Task: estimate the B3LYP-D4/C-PCM result for the third transition structure on the aqueous F⁻ pathway for W-O bond breaking in WO2(OH)-OWO2OH as a cluster model of WO3 (4 further explicit waters, etchant at 1 mol/L, a path on which the metal first binds the new group; at this point: W-O breaks).
Answer: internuclear distance of the scissile W–O bond to the leaving group 3.224 angstrom and imaginary frequency (absolute value) 48 cm^-1